First-principles data

| Compound | Space group | System | Theory | Remark | Result |
|---|---|---|---|---|---|
| Ag₃Ru₃W₂ | No. 38 | on the lattice of W2Ru3Ir3 | GGA-PBEsol | - | N(E) within ~0.2 eV of EF 0.619 states/eV per atom |
| ScZrRuAu | P4mm | - | r²SCAN | - | N(E) within ~0.2 eV of EF 0.699 states/eV per atom; ħω_p (directional average) 5.005 eV; unscreened plasma energy in the basal plane 4.627 eV; c-axis Drude plasma frequency 5.685 eV; product of resistivity and electron mean free path, averaged over directions 10.90 10⁻¹⁶ Ω m²; ρλ perpendicular to the c-axis 12.68 10⁻¹⁶ Ω m² |
| AlInCaGe₂ | No. 156 | on the lattice of SrInAlGe2 | r2SCAN+SOC | - | N(E) within ~0.2 eV of EF 0.067 states/eV per atom |
| TaRuCoAl | P4mm | - | GGA-PBEsol | - | N(E) within ~0.2 eV of EF 0.571 states/eV per atom; mean carrier speed at the Fermi energy 2.960 10⁵ m/s; Hill shear modulus 96.08 GPa; Young's modulus E in the Hill approximation 252.2 GPa; c11 329.2 GPa; c12 188.8 GPa |
| NiCo₃Rh₂ | No. 12 | +2% uniaxial strain along [001], other dimensions held | HSE | - | N(E) within ~0.2 eV of EF 0.305 states/eV per atom; degree of spin polarisation around EF -14.29 %; maximum spin magnetic moment on a single atom 2.327 μ_B |
| Ni2Ge | P63/mmc | -0.5% biaxial strain in the (11-20) plane | GGA-PBEsol | - | N(E) within ~0.2 eV of EF 0.601 states/eV per atom; E_strain 0.442 meV atom⁻¹; average in-plane stress (σxx + σyy)/2 (tensile > 0) -1.331 GPa |
| ZnCuBaAs₂ | No. 119 | - | HSE | - | N(E) within ~0.2 eV of EF 0.343 states/eV per atom |
| SnGe | No. 187 | +1.5% uniaxial strain along [0001], other dimensions held | HSE | - | N(E) within ~0.2 eV of EF 0.012 states/eV per atom |
| Ga₂In₂N₃As | No. 25 | +2.4% biaxial strain in the (010) plane | r2SCAN-L | - | N(E) within ~0.2 eV of EF 0.103 states/eV per atom |
| Ti₄W | No. 12 | on the lattice of WMo4 | GGA-PBEsol | - | N(E) within ~0.2 eV of EF 1.325 states/eV per atom |
| ZnNi₃CuHf | No. 160 | - | GGA-PBEsol | - | N(E) within ~0.2 eV of EF 0.618 states/eV per atom; Hill shear modulus 78.22 GPa; Young's modulus E in the Hill approximation 205.7 GPa; c11 299.5 GPa; c12 126.3 GPa; c13 124.1 GPa |
| TaO₂ (tantalum dioxide) | No. 164 | - | SCAN+rVV10 | - | N(E) within ~0.2 eV of EF 0.698 states/eV per atom; mean carrier speed at the Fermi energy 3.151 10⁵ m/s |
| Zr3Se4Te2 | P-3m1 | - | SCAN+rVV10 | - | N(E) within ~0.2 eV of EF 0.162 states/eV per atom |
| Ga₂In₃N₄As | No. 160 | +1.5% uniaxial strain along [0001] | HSE | - | N(E) within ~0.2 eV of EF 0.050 states/eV per atom; E_strain 2.096 meV atom⁻¹; uniaxial stress σ (positive in tension) 3.000 GPa |
| GaHf₂C | No. 166 | -1.5% uniaxial strain along [11-20] | r2SCAN+SOC | - | N(E) within ~0.2 eV of EF 0.260 states/eV per atom; mean carrier speed at the Fermi energy 6.642 10⁵ m/s |
| In₂H₂IBr₃ | No. 156 | - | SG4 | - | N(E) within ~0.2 eV of EF 0.193 states/eV per atom |
| NiPt₂Y₂ | No. 71 | - | HSE | doubtful: the average over energy may be far from the value at the Fermi level itself, and can even change the other way | N(E) within ~0.2 eV of EF 0.598 states/eV per atom |
| HfTiTa4 | F-43m | - | BEEF-vdW | - | N(E) within ~0.2 eV of EF 2.446 states/eV per atom |
| Mo2Pt3Ag3 | Amm2 | - | GGA-PBEsol | - | N(E) within ~0.2 eV of EF 1.114 states/eV per atom; Hill shear modulus 56.20 GPa; Young's modulus E in the Hill approximation 154.5 GPa; isotropic Poisson ratio (VRH) 0.375; longitudinal sound speed in the polycrystalline material 4.376 km s⁻¹; transverse sound velocity vt of the polycrystalline aggregate 1.959 km s⁻¹ |
| Ti₅Te | No. 65 | - | SG4 | - | N(E) within ~0.2 eV of EF 1.329 states/eV per atom |
| AlB3P2As2 | P3m1 | - | DFT-LDA | - | N(E) within ~0.2 eV of EF 0.181 states/eV per atom |
| rock-salt VC | Fm-3m | +1.12% shear strain between [110] and [001] | GGA-PBEsol | - | N(E) within ~0.2 eV of EF 0.543 states/eV per atom; mean carrier speed at the Fermi energy 4.814 10⁵ m/s; E_strain 0.653 meV atom⁻¹; τ 2.189 GPa |
| Sr2RuGa | R3m | +1.5% biaxial strain in the (0001) plane | WC | - | N(E) within ~0.2 eV of EF 0.841 states/eV per atom; mean carrier speed at the Fermi energy 3.508 10⁵ m/s |
| Al₅CuCo | No. 8 | - | DFT-LDA | - | N(E) within ~0.2 eV of EF 0.444 states/eV per atom |